DFT results

Compound, Symmetry, Case, Method, Remark, Smallest-magnitude principal value of the ¹⁷O hyperfine tensor [MHz], ¹⁷O HFC principal value A_ii (second largest in magnitude) [MHz], Oxygen-17 hyperfine interaction tensor eigenvalue farthest from zero [MHz], Core-polarisation term of the isotropic ¹⁷O HFCC [MHz]
rock-salt MgO, -, "V_O–B_Mg, charge +2, spin 1/2, about Cs symmetry, nucleus: O with 6 Mg at 2.08 to 2.13 Å, 3.67 Å from the atom with the most spin", hybrid DFT (HSE06), -, -12.0, -12.0, -19.8, 1.79
ordered Hf0.5Zr0.5O2, "Pc, monoclinic", "Ta_Hf–Al_Hf, polar orthorhombic phase, Hf and Zr in alternate (001) planes, charge -1, spin 1/2, about C1 symmetry, nucleus: O with 1 Al at 2.05 Å, 2 Zr at 2.15 to 2.31 Å and 1 Ta at 2.26 Å, 2.26 Å from the atom with the most spin", hybrid DFT (HSE06), -, 2.96, 4.58, -8.64, 2.02
monoclinic HfO2, -, "Ta_Hf–Sc_Hf, charge -1, spin 1/2, about C1 symmetry, nucleus: O with 3 Hf at 2.13 to 2.25 Å and 1 Ta at 2.18 Å, 2.18 Å from the atom with the most spin", hybrid DFT (HSE06), -, 3.93, 5.76, -7.93, 1.85
A-type La2O3, -, "point defect Zn_La, charge +2, spin 3/2, about C3v symmetry, nucleus: O with 5 La at 2.69 to 2.77 Å and 3 O at 2.95 to 3.08 Å, with the most spin, mean of 3 alike", hybrid DFT (HSE06), "a lower, rearranged state exists; the ground state is unsure", 28.5, 28.7, -96.9, 36.0